Co2HfSnO6 in I4122 | r²SCAN+U+rVV10 | magnetic moment: 0.30 μB/atom
Ba2TiF6 in Pbca | r²SCAN+U | magnetic moment: 0.00 μB/atom
AgSi3As5 in C2/m | r²SCAN+rVV10 | magnetic moment: 0.00 μB/atom
BaBi2CdIn in No. 166 | r²SCAN+rVV10 | magnetic moment: 0.00 μB/atom
BiO6TcV in No. 1 | hybrid DFT (HSE06) | magnetic moment: 0.33 μB/atom
MnFe2IrB2 in I41md | DFT (r2SCAN) | magnetic moment: 0.00 μB/atom
La3RuSn in Pnma | DFT (r2SCAN) | magnetic moment: 0.00 μB/atom
CoNa2O3 in No. 36 | r²SCAN+U | magnetic moment: 0.00 μB/atom
Ag2CuHf in No. 129 | DFT (r2SCAN) (remark: the magnetic order is undecided) | magnetic moment: 0.13 μB/atom
Hg2Rb3 in No. 71 | DFT (r2SCAN) | magnetic moment: 0.00 μB/atom
PtSb2Si in No. 15 | r²SCAN+rVV10 | magnetic moment: 0.00 μB/atom
Fe2PdSb6 in No. 18 | r²SCAN+rVV10 | magnetic moment: 0.00 μB/atom